DD-PBE0 on HSE06 geometries run on 4H-silicon carbide in P6_3mc, no. 186, W_i center, 4H polytype, charge state +3, S = 1/2, approximately Cs symmetry finished: net spin on all the C atoms = 0.43 electrons, net spin on all the Si atoms = 0.17 electrons, net spin on all the W atoms = 0.40 electrons